HgMgTe (Hg content 62.9%) [F-43m], random solid solution; r²SCAN+rVV10; enthalpy of mixing: 11.7 meV per atom; mixing enthalpy interaction parameter: 0.100 eV per shared site; density: 6.37 g/cm3; excess volume relative to Vegard's law: -0.1 %
AuMg<sub>3</sub> [P6<sub>3</sub>/mmc], (10-10) slab, outermost layer 2 Mg, subsurface Mg<sub>2</sub>Au; DFT-r2SCAN; vacuum work function: 3.45 eV
GaInO<sub>3</sub> [R-3], H in an interstitial position (H<sub>i</sub>); r²SCAN with HSE06 band edges; trap level E<sub>t</sub> − E<sub>v</sub> (+/0): 3.40 eV; trap depth E<sub>c</sub> − E<sub>t</sub> (+/0): 0.02 eV
spinel tin nitride [Fd-3m], Al substitutional on Sn (Al<sub>Sn</sub>), Wyckoff 16d, x = 0.5, y = 0.5, z = 0.5; r²SCAN with HSE06 band edges (remark: further charges may be stable); unpaired-spin count for q = 0: 1; unpaired-spin count for q = -1: 0.00
CsSm(CO3)2 [C2/c], Cs vacancy, in the growth that favours it most; r²SCAN with HSE06 band edges (remark: further charges may be stable); formation energy (E<sub>F</sub> = E<sub>g</sub>/2): 0.00 eV
Cl<sub>9</sub>Cs<sub>3</sub>Nb<sub>2</sub> [P6<sub>3</sub>/mmc], (0001) slab, outermost layer Cs, subsurface 3 Cl; r²SCAN+rVV10; surface energy γ: 0.18 J/m^2
BaRe2O8·H2O [P-1], (001) surface, ending in half a plane of H over half a plane of O, half a plane of H and 2 O, from the bulk band edges; DFT-r2SCAN; VBM depth below vacuum: 7.84 eV
aluminum selenide [Cc], Se on the Al site (Se<sub>Al</sub>), Wyckoff site 4a, x = 0.03, y = 0.25, z = 0.5; r²SCAN+rVV10 with HSE06 band edges; trap level E<sub>t</sub> − E<sub>v</sub> (2-/3-): 2.31 eV; trap depth E<sub>c</sub> − E<sub>t</sub> (2-/3-): 0.66 eV
NiZnP<sub>2</sub>O<sub>7</sub> [C2/m], random solid solution; r²SCAN+U; mean nearest-neighbour Ni–O distance: 2.04 angstrom; mean nearest-neighbour Zn–O distance: 2.03 angstrom
dimolybdenum carbide [P-31m], copper dissolved at low concentration; DFT-r2SCAN (remark: it replaces Mo); enthalpy of solution at saturation: 1.35 eV; ΔV on adding the solute: -1.9 Å³ per solute atom
CuGa2AsSe2 [#119], N substituting for Se (N_Se), under the most favorable growth conditions for the defect; r²SCAN with HSE06 band edges; formation energy (E<sub>F</sub> = E<sub>g</sub>/2): 2.35 eV
D022 TiAl3 [I4/mmm], Al migration by the interstitial mechanism, path: the easiest; r²SCAN on a learned potential's paths; migration barrier: 1.13 eV